Computed values

Formula & Symmetry & Case & Theory & Remark & Overall reaction energy, normalized per atom removed [eV] \\
\hline
LaCl$_3$ in its bulk form & P63/m & etch reaction LaCl3(s) + 2 SMe2(g) → LaCl3(SMe2)2(g) & r2SCAN+rVV10 & - & 1.48 \\
β-ZrF$_4$(100) with one added ZrF$_4$ unit & - & reaction Zr* + 4 F* + 4 CH3COOH(g) → Zr(CH3COO)4(g) + 4 HF(g) at the added Zr atom (originally bonded to 6 F), A = 1.54 nm² per surface cell & r2SCAN+rVV10 & this method missed its lab check on which materials etch & 2.41 \\
clean Y$_2$O$_3$(111) slab with the bixbyite structure & - & reaction Y* + 3 CH3OH(g) → Y vacancy holding 3 H + Y(OCH3)3(g) at a top Y atom (originally bonded to 5 O), A = 1.94 nm² per surface cell & ωB97M-V//r2SCAN+rVV10 & r2SCAN+rVV10 missed its lab check on which materials etch & 1.59 \\
six-coordinated surface site of GaF$_3$(01-12) & - & reaction Ga* + 3 F* + SiBr4(g) → Ga vacancy + GaF2Br(g) + SiFBr3(g) at a top Ga atom (originally bonded to 6 F), A = 2.01 nm² per surface cell & rev-vdW-DF2//r2SCAN+rVV10 & r2SCAN+rVV10 missed its lab check on which materials etch & 2.59 \\
ScF3(100) at its fivefold site & - & reaction Sc* + 3 F* + 3 Zn(C2H5)2(g) → Sc vacancy + Sc(C2H5)3(g) + 3 ZnF(C2H5)(g) at a top Sc atom (originally bonded to 5 F), 1.62 nm² cell & RPBE//r2SCAN+rVV10 & r2SCAN+rVV10 missed its lab check on which materials etch; includes a rearrangement of the surface; the vacancy's form may be peculiar to r2SCAN+rVV10 & 8.92 \\
HfF$_4$(-111) & - & reaction Hf* + 4 F* + Si(CH3)3(OCH3)(g) → Hf vacancy + HfF3(OCH3)(g) + SiF(CH3)3(g) at a top Hf atom (originally bonded to 6 F), A = 1.78 nm² per surface cell & HSE06-D3(BJ)//r2SCAN+rVV10 & r2SCAN+rVV10 missed its lab check on which materials etch & 2.60 \\
fluorinated m-HfO$_2$(-111) with 18.3 F/nm² & - & reaction Hf* + 4 F* + 2 H(Me2amd)(g) → Hf vacancy + HfF2(Me2amd)2(g) + 2 HF(g) (Me2amd = N,N'-dimethylacetamidinate) at a top Hf atom (originally bonded to 6 F; already out on the surface, 6.3 Å from its lattice site), reconstructed surface, 1.31 nm² cell & ωB97M-V//r2SCAN+rVV10 & r2SCAN+rVV10 missed its lab check on which materials etch; the surface has many rebuilt forms, and lower ones may exist; the surface is metastable, as it has a lower form & 3.11 \\
fluorinated rutile SnO2(110), with 9.3 F per nm² & - & reaction Sn* + 4 F* + 4 NH3(g) → Sn vacancy + Sn(NH2)4(g) + 4 HF(g) at a top Sn atom (originally bonded to 5 O and 1 F), 1.29 nm² cell & rev-vdW-DF2//r2SCAN+rVV10 & r2SCAN+rVV10 missed its lab check on which materials etch; sensitive to the slab's thickness & 6.77 \\